DFT results

When Mg₃Zr₂ in R3̄m, no. 166 is calculated with HISS, the density of electronic states g(E) within roughly 0.4 eV on either side of the Fermi level is 0.489 states/eV per atom. When a (112̄0) slab of V₂Ru₃Ge₂ in R3m, no. 160 (4.1 Å film) is calculated with PBEsol, the work function φ is 4.52 eV. We ran r2SCAN on Hg2SiTe4 in I-42m and found that its heat of formation is -0.16 eV per atom. When a (001) slab of Sc₅S₂ in C2/c, no. 15 (9.3 Å film) is calculated with PBEsol, the work function φ is 3.35 eV. We ran r2SCAN on the neutral Ga_{Ag} defect (site 1 of 3) in La₂Ag₄ZnGa₃ in P4̄m2, no. 115 (30-atom cell) and found that its density of electronic states g(E) within roughly 0.4 eV on either side of the Fermi level is 0.555 states/eV per atom. We ran LDA on a sheet of ZrSn₂Se₆ in R3̄, no. 148 (2 layers) and found that its valence band maximum below the vacuum level is 6.21 eV. When the (110) surface of MgCd2Se3 in C2/m (11.2 Å film) is calculated with HISS+SOC, the computed lowest direct band-gap energy E_dir is 1.976 eV. When Fe substituting for Co in Y2Ru3CoSi4 in P-4m2 (1 in 4) is calculated with vdW-DF2, the density of electronic states g(E) within roughly 0.4 eV on either side of the Fermi level is 0.507 states/eV per atom. We ran HSE06 on the W_{Ag} defect in Ag in Fm3̄m, no. 225 (1 in 27) (remark: doubtful) and found that its density of electronic states g(E) within roughly 0.4 eV on either side of the Fermi level is 0.353 states/eV per atom. We ran HSE12s on the (010) surface of MgRhSi2 in Cmcm (13.4 Å film) (remark: doubtful: it includes the strain energy of another functional's geometry) and found that its surface formation energy is 1.26 J m⁻². When CuPbAsO₄ in P1̄, no. 2 is calculated with HSE06, the computed largest energy gap near the Fermi level is 3.288 eV and the computed energy gap between occupied and unoccupied states is 3.288 eV. We ran r2SCAN on the Ga_{Zn} defect in Cu₂ZnO₄ in I4₁/amd, no. 141 (1 in 4) (remark: not the ground state) and found that its lattice constant a is 5.849 Å, its c-axis lattice parameter is 8.260 Å, its average bond length at the dopant site (4 nearest neighbors) is 1.869 Å and its relative variation of the volume per atom is -0.001 %. We ran r2SCAN on Ba₃SbO₆ in R3̄, no. 148 and found that its density of electronic states g(E) within roughly 0.4 eV on either side of the Fermi level is 0.805 states/eV per atom. When Pt₅Sn₂ in P4/mmm, no. 123 is calculated with PBEsol, the c33 is 253.7 GPa, the c44 is 82.19 GPa and the Poisson's ratio (Hill) is 0.346. We ran TM on the neutral S_{Se} defect (site 2 of 8) in TiSn₄S₂Se₈ in P3m1, no. 156 (60-atom cell, from the pure elements) (remark: doubtful: it includes the strain energy of another functional's geometry) and found that its ΔE_f is -0.18 eV. We ran HSE06 on a (010) slab of ordered NbW₀.₅Mo₁.₅ in Cmmm, no. 65 (13.5 Å film) and found that its computed energy gap is 0.00 eV.